DFT results

r²SCAN predicts that Co4Al3Ti (Im-3m) has a ρ of 6.500 g/cm3, an avg. NN distance rNN of 2.473 angstrom, a lattice parameter a of 5.711 angstrom, a mean bond length at the Ti site for 8-fold coordination of 2.473 angstrom and a mean bond length at the Al site for 8-fold coordination of 2.473 angstrom. HSE predicts that CuLaSb (P63/mmc) has a DOS within ~0.2 eV of EF of 0.726 states/eV per atom. PET-OMat-S+D3(BJ) (machine-learned potential) gives PtSSe (C2/m) ((100) in-plane biaxial strain of +1.2%) an E(ε) − E(0) of 3.551 meV per atom and a mean in-plane normal stress in the tension-positive convention of 2.218 GPa. r²SCAN predicts that Ga2CaP2O7 (R32) has a lowest ω_opt(Γ) (< 0 if imaginary) of 54.41 cm-1, a ⟨ε∞⟩ of 3.010, a direction-averaged n(0) of 1.735 and a ne − no of -0.072. HSE predicts that Ti2SrN3 (Immm) has a Debye temperature ΘD from the average sound velocity of 668.8 K. HSE predicts that NbMoPd (P4/nmm) has a lowest ω_opt(Γ) (< 0 if imaginary) of 107.9 cm-1. PET-OMat-S (machine-learned potential) gives In6P3NSb2 (P3m1) a second-order elastic constant C44 of 20.58 GPa, a Poisson's ratio from the Hill-averaged bulk and shear moduli of 0.319, a Vickers hardness HV from an empirical formula of 3.036 GPa, an isotropic aggregate VP of 3.812 km/s, a transverse sound velocity vt of the polycrystalline aggregate of 1.967 km/s and a Debye temperature ΘD from the average sound velocity of 216.8 K. HSE predicts that GaAu3Ba2 (Pmm2) has a volume of 28.6 Å^3/atom.